Computed values

Calculations on the (32-54) twin boundary in WC-type TaN with LDA + Landauer transport (remark: the same calculation in r2SCAN missed its lab check on pure metals' clean boundaries; sensitive to the cell, as the crystal has few channels; its magnetic state is unsure) yield a specific resistance for spin-up electrons of 64.9 fΩ m² and a spin-down specific resistance of 64.9 fΩ m².

Calculations on molybdenum at a Σ3 (112)[1-10] symmetrical tilt grain boundary in face-centered cubic copper (substituting for Cu, 1.6 solute atoms per nm²) with PBEsol + Landauer transport (remark: the same calculation in r2SCAN missed its lab check on pure metals' clean boundaries; what a magnetic solute adds depends strongly on the functional; the functionals differ on the solute's moment; may not be converged; its magnetic state is unsure) yield a specific resistance for spin-up electrons of 1.31 fΩ m² and a spin-down specific resistance of 1.31 fΩ m².